First-principles data

* H-terminated Si(110) except at the reaction site, reaction Sb(CH3)3(g) → Sb(CH3)2* + CH3* (dissociative adsorption) at two bonded surface atoms (bare Si and bare Si), 1.25 nm² supercell: HSE06-D3(BJ)//r2SCAN+rVV10 with a CCSD(T) cluster correction (remark: not checked against measurements) adsorption energy before reaction, E(adsorbed) − E(separated) -1.39 eV, energy of reaction, from isolated reactants to product -2.76 eV
* α-cristobalite SiO2(101) with 4.9 single silanols per nm², etch step (*O)2SiF2 + NH3(g) → (*O)SiF2(NH2) + *OH (NH3 breaking the Si-O back bond; once the site has reacted with 1 HF), 1.63 nm² cell: HSE06-D3(BJ)//r2SCAN+rVV10 with a ωB97M-V cluster correction (remark: not checked against measurements) E_ads = E(surface + reactant) − E(surface) − E(reactant) -0.68 eV, ΔE_rxn from isolated reactants to product 0.27 eV